[PBEsol] KNbO3 (Amm2), +1.5% shear strain between [100] and [010]: lowest zone-centre optic mode frequency (negative when imaginary) = -47.94 1/cm, orientationally averaged electronic relative permittivity ε_r,∞ = 5.581, n_∞ (orientational average) = 2.362 [lab value: unstrained KNbO3 (Amm2): electronic permittivity 4.5 (single crystal, at 1060 nm, square of refractive index at 1.06 um), refractive index 2.33 (at 633 nm)]
[PET-OMat-S (machine-learned potential)] Hf5ZrN6 (P2/m): lowest zone-centre optic mode frequency (negative when imaginary) = 102.6 1/cm
[PBE] rock-salt barium telluride (#225), -1.2% uniaxial deformation along [001]: lowest zone-centre optic mode frequency (negative when imaginary) = 86.63 1/cm, orientationally averaged electronic relative permittivity ε_r,∞ = 6.019, n_∞ (orientational average) = 2.453 [lab value: unstrained BaTe (cubic, Fm-3m): refractive index 2.44 (at 589 nm, 298 K); unstrained BaTe (rock-salt, Fm-3m): electronic permittivity 5.66]
[SevenNet-l3i5 (machine-learned potential)] Ta3NbC4 (Pm-3m), +1.6% biaxial strain in the (001) plane: lowest zone-centre optic mode frequency (negative when imaginary) = 73.33 1/cm
[PBEsol] ilmenite lithium niobate, under 8 GPa: lowest zone-centre optic mode frequency (negative when imaginary) = 176.2 1/cm
[PET-MAD-S 1.6 (machine-learned potential)] LiCuAl2 (#164): lowest zone-centre optic mode frequency (negative when imaginary) = 171.9 1/cm
[PET-OMat-S (machine-learned potential)] BiCuSeO (#129), under 5 GPa: lowest zone-centre optic mode frequency (negative when imaginary) = 60.68 1/cm
[PBE] MoOS (#216): lowest zone-centre optic mode frequency (negative when imaginary) = 245.8 1/cm